Simulation summary

Mo$_2$NbTaW$_4$ (P-4m2, #115), Zr on the W site (ZrW) (site 1 of 3), 12.5% Zr / v2-sregTM / density of states within about 0.4 eV of the Fermi energy 0.581 states/eV per atom
IrNb$_6$Sn (Pm-3, #200), Ga on the Sn site (GaSn), 1 in 4 / r2SCAN meta-GGA / density of states within about 0.4 eV of the Fermi energy 0.964 states/eV per atom
Co$_2$Ge (P4/nmm, #129) / GGA-PBEsol / density of states within about 0.4 eV of the Fermi energy 1.116 states/eV per atom / spin polarization near the Fermi level -59.68 % / largest atomic spin magnetic moment 0.978 μB
Ca3Ta3WN8 (R-3m), O substituting for N (6-fold site), 1 in 16 / BEEF-vdW / density of states within about 0.4 eV of the Fermi energy 0.407 states/eV per atom
Cu$_7$GaSi$_2$ (I4/mmm, #139), Al on the Ga site (AlGa), 1 in 5 / GGA-PBEsol / density of states within about 0.4 eV of the Fermi energy 0.306 states/eV per atom
ordered Hf$_{0.75}$Ti$_{0.25}$N (C2/m, #12), B on the N site (BN) (site 1 of 5), 1 in 24 / r2SCAN meta-GGA / density of states within about 0.4 eV of the Fermi energy 0.336 states/eV per atom
CuHf$_6$Zn$_5$ (C2/m, #12) / HSE03 / density of states within about 0.4 eV of the Fermi energy 0.525 states/eV per atom
AgLa$_2$Rh$_4$Sb$_3$ (P-4m2, #115) / HSE06 hybrid DFT / density of states within about 0.4 eV of the Fermi energy 0.412 states/eV per atom
CoPt$_5$W$_2$ (Amm2, #38) / r2SCAN meta-GGA / density of states within about 0.4 eV of the Fermi energy 0.731 states/eV per atom
Pd4Ag5Sn3 (P3m1), As substituting for Sn (next to 6 Ag and 6 Sn), 1 in 12 / HSE06 hybrid DFT / density of states within about 0.4 eV of the Fermi energy 0.277 states/eV per atom
BaFeNiO$_8$P$_2$ (R3, #146) / GGA-PBEsol / density of states within about 0.4 eV of the Fermi energy 0.458 states/eV per atom / spin polarization near the Fermi level -100 % / largest atomic spin magnetic moment 3.532 μB / excess enthalpy over a mechanical mixture of R-3 BaFe$_2$P$_2$O$_8$ and R-3 BaNi$_2$P$_2$O$_8$ 14.04 meV/atom
CuHf$_4$Ir$_3$ (Pmm2, #25), Zn on the Cu site (ZnCu), 1 in 4 / optB88-vdW / density of states within about 0.4 eV of the Fermi energy 0.628 states/eV per atom
CoFe$_5$Mn$_2$ (P3m1, #156) / r2SCAN meta-GGA / density of states within about 0.4 eV of the Fermi energy 1.236 states/eV per atom
SrCu (Pnma), La substituting for Sr (7-fold site), 1 in 16 / r2SCAN meta-GGA / density of states within about 0.4 eV of the Fermi energy 0.569 states/eV per atom
C$_7$Mo$_3$Nb$_2$W$_2$ (P3m1, #156), Ag on the Mo site (AgMo) (site 2 of 3), 16.7% Ag / GGA-PBEsol / density of states within about 0.4 eV of the Fermi energy 0.359 states/eV per atom
Pt$_5$W (Cmmm, #65), neutral Pt monovacancy (VPt) (site 2 of 3), 36-atom cell / HSE06 hybrid DFT / density of states within about 0.4 eV of the Fermi energy 0.599 states/eV per atom
CoSnTi (P6$_3$/mmc, #194) / HSE12 / density of states within about 0.4 eV of the Fermi energy 0.499 states/eV per atom
LaPt$_2$Zn$_4$ (P4$_2$/mnm, #136), neutral Ar interstitial ($\mathrm{Ar_{i}}$), 28-atom cell / MS-B86bl / density of states within about 0.4 eV of the Fermi energy 0.344 states/eV per atom
ordered PtS$_{0.5}$Se$_{1.5}$ (P3m1, #156), Sb on the Pt site (SbPt) (next to 3 S and 3 Se), 1 in 8 / DFT-LDA / density of states within about 0.4 eV of the Fermi energy 0.286 states/eV per atom
Nb2Ni (I4/mcm) / r2SCAN meta-GGA / density of states within about 0.4 eV of the Fermi energy 0.996 states/eV per atom
Al$_4$CuTi (I4/mmm, #139), W on the Ti site (WTi), 1 in 4 / rVV10 / density of states within about 0.4 eV of the Fermi energy 0.604 states/eV per atom
Sc4Pd2AgIn (R-3m), neutral H interstitial, 32-atom cell / r2SCAN+D3(BJ)-ATM+SOC / density of states within about 0.4 eV of the Fermi energy 0.679 states/eV per atom
Fe$_3$O$_{12}$Sc$_4$V (P-1, #2) / GAM / density of states within about 0.4 eV of the Fermi energy 0.532 states/eV per atom / spin polarization near the Fermi level -27.98 % / largest atomic spin magnetic moment 3.931 μB
In3B2P2As3 (Cm), Si substituting for P (3-fold site), 1 in 6 / GGA-PBEsol (remark: doubtful: it relaxed to a cell whose proportions differ from the given one's by over 8%) / density of states within about 0.4 eV of the Fermi energy 0.125 states/eV per atom